1. As4La2Sr3 (No. 12): DFT (r2SCAN) E_f -1.53 eV per atom
2. La2NbO5 (No. 12), no spin: DFT (r2SCAN) E_f -3.42 eV per atom
3. CoMg2Se3 (No. 36): r2SCAN+rVV10 E_f -1.02 eV per atom
4. CrCuMgTe3 (No. 12): r2SCAN+rVV10 E_f -0.47 eV per atom
5. CdCo2NbP3 (No. 11): r2SCAN+rVV10 E_f -0.55 eV per atom
6. As4MoNb4 (No. 87): DFT-PBEsol E_f -0.63 eV per atom
7. Pd3Se2 (No. 155): DFT (r2SCAN) E_f -0.31 eV per atom
8. Ca2Li3O6Sb (No. 12): DFT (r2SCAN) E_f -2.40 eV per atom
9. GeNbO4 (P1): DFT (r2SCAN) E_f -2.27 eV per atom
10. CPt3Te (No. 10): r2SCAN+rVV10 E_f -0.07 eV per atom
11. HfO4W (No. 14): DFT (r2SCAN) E_f -2.91 eV per atom
12. ordered Ta0.5Nb0.5Sb (No. 12): r2SCAN+rVV10 E_f -0.23 eV per atom
13. Fe8NbScZr2 (No. 115): r2SCAN+rVV10 E_f -0.15 eV per atom
14. FeGeScSe5 (No. 2): r2SCAN+rVV10 E_f -0.78 eV per atom
15. CrMg2Zr (No. 129), no spin: DFT (r2SCAN) E_f 0.12 eV per atom
16. Se2Sn (No. 205): r2SCAN+rVV10 E_f -0.22 eV per atom [observed: Se2Sn (P-3m1): formation enthalpy = -124.7 kJ/mol (298 K)]
17. C8Mo3Ti3V2 (No. 194): DFT (r2SCAN) E_f -0.56 eV per atom
18. AgCrO4V (No. 62): r2SCAN+U E_f -1.91 eV per atom
19. GaGeSb (No. 44): r2SCAN+rVV10 E_f -0.09 eV per atom
20. 2H-BaMnO3 (No. 194): r2SCAN+U E_f -2.54 eV per atom
21. Bi2O5Ru (No. 2): r2SCAN+rVV10 E_f -1.25 eV per atom
22. AlGe2Mn2 (No. 12): DFT (r2SCAN) E_f -0.08 eV per atom
23. IrMg3O5 (No. 12): DFT (r2SCAN) E_f -2.19 eV per atom
24. O6WZn3 (No. 1): DFT (r2SCAN) E_f -1.88 eV per atom
25. MnCoAs (F-43m): DFT (r2SCAN) E_f -0.25 eV per atom
26. Fe4SnSe3S2 (I4/mmm): r2SCAN+rVV10 E_f -0.39 eV per atom
27. COTi2 (No. 166): DFT (r2SCAN) E_f -1.96 eV per atom
28. ordered Sn0.5Ge0.25Si0.25 (No. 11): DFT (r2SCAN) E_f 0.04 eV per atom
29. Rh3SbTe5 (No. 8): r2SCAN+rVV10 E_f -0.49 eV per atom
30. ordered NiTe0.5S0.5 (No. 160): r2SCAN+rVV10 E_f -0.30 eV per atom
31. AgBi3Sn2 (No. 156): r2SCAN+rVV10 E_f 0.02 eV per atom
32. ZnMoN2 (P-6m2): DFT (r2SCAN) E_f -0.35 eV per atom